Computed values

Compound & Case & Method & Remark & Result \\
\hline
hydroxylated monoclinic HfO2(-111) with 2.3 terminal and 2.3 bridging OH/nm² & reaction O-MoCl4* + H2O → O-MoCl3(OH)* + HCl (co-reactant's ligand exchange; following O-H* + MoCl5 → O-MoCl4* + HCl; the grafted Mo is bonded to two O of the surface), cell cross-section 1.31 nm² parallel to the surface & r²SCAN+rVV10 & - & d(Mo-O) of the new bond, product 1.90 Å \\
a-SiO2 slab with 4.1 surface OH per nm² & reaction O-H* + Mo(NtBu)2(NMe2)2 → O-Mo(NtBu)2(NMe2)* + HNMe2 (Mo(NtBu)2(NMe2)2 = bis(tert-butylimido)bis(dimethylamido)molybdenum), cell footprint 1.45 nm² & r²SCAN+rVV10 & one patch of a glass that a learned potential made; the slab has a lower form & d(Mo–O) of the new bond in the product 1.96 Å \\
hydroxylated m-ZrO2(-111) with 4.5 bridging OH/nm² & reaction Mo(CO)6 → Mo(CO)5* + CO, cell footprint 1.33 nm² & r²SCAN+rVV10 & - & d(Mo–O) of the new bond in the product 2.27 Å \\